Calculated properties

According to HSE06, with the vacuum from r2SCAN+rVV10, tetragonal PbCrO$_{4}$ (001) in #88 has an ionisation energy calculated with HSE06 of 7.62 eV and a depth of the HSE06 conduction band minimum below the vacuum level of 5.06 eV.
At the HSE06, with the vacuum from r2SCAN level, the (010) surface of Cd2GeO4 in Pna21 shows an ionisation energy calculated with HSE06 of 8.63 eV and a depth of the HSE06 conduction band minimum below the vacuum level of 6.11 eV.
According to HSE06, with the vacuum from r2SCAN+rVV10, the (100) surface of Tl3SbTeS2 in P212121 has an ionisation energy calculated with HSE06 of 4.65 eV and an E$_{vac}$ − E$_{CBM}$ (HSE06, most stable face) of 3.27 eV.
According to HSE06, with the vacuum from r2SCAN+rVV10, CuAu-ordered GaAlAs$_{2}$ (100) in #115 has an ionisation energy calculated with HSE06 of 5.54 eV and an E$_{vac}$ − E$_{CBM}$ (HSE06, most stable face) of 3.57 eV.
According to HSE06, with the vacuum from r2SCAN+rVV10, tetragonal PbZr$_{3}$Si$_{4}$O$_{16}$ (100) in #115 has an ionisation energy calculated with HSE06 of 8.97 eV and a depth of the HSE06 conduction band minimum below the vacuum level of 5.54 eV.
According to HSE06, with the vacuum from r2SCAN+rVV10, rhombohedral TlGaF$_{6}$ (11$\bar{2}$6) in #148 has an ionisation energy calculated with HSE06 of 11.17 eV and an E$_{vac}$ − E$_{CBM}$ (HSE06, most stable face) of 6.15 eV.
At the HSE06, with the vacuum from r2SCAN level, tetragonal Cd$_{2}$GeS$_{4}$ (001) in #82 shows an ionisation energy calculated with HSE06 of 6.49 eV and a depth of the HSE06 conduction band minimum below the vacuum level of 3.69 eV.
According to HSE06, with the vacuum from r2SCAN+rVV10, the (001) surface of PaCBr in P4/nmm has an ionisation energy calculated with HSE06 of 5.50 eV and an E$_{vac}$ − E$_{CBM}$ (HSE06, most stable face) of 3.88 eV.
At the HSE06, with the vacuum from r2SCAN+rVV10 level, rhombohedral Ga$_{2}$SeS (11$\bar{2}$0) in #160 shows an ionisation energy calculated with HSE06 of 5.24 eV and an E$_{vac}$ − E$_{CBM}$ (HSE06, most stable face) of 3.33 eV.
According to HSE06, with the vacuum from r2SCAN+rVV10, orthorhombic Ba$_{2}$ZnAs$_{2}$ (100) in #72 has an ionisation energy calculated with HSE06 of 2.92 eV and a depth of the HSE06 conduction band minimum below the vacuum level of 1.75 eV.
At the HSE06, with the vacuum from r2SCAN+rVV10 level, cubic Rb$_{2}$SiCl$_{6}$ (111) in #225 (against: GaAs) shows an ionisation energy calculated with HSE06 of 7.26 eV and a depth of the HSE06 conduction band minimum below the vacuum level of 2.84 eV.
At the HSE06, with the vacuum from r2SCAN+rVV10 level, trigonal Al$_{2}$TeSe (0001) in #164 shows an ionisation energy calculated with HSE06 of 5.12 eV and an E$_{vac}$ − E$_{CBM}$ (HSE06, most stable face) of 3.64 eV.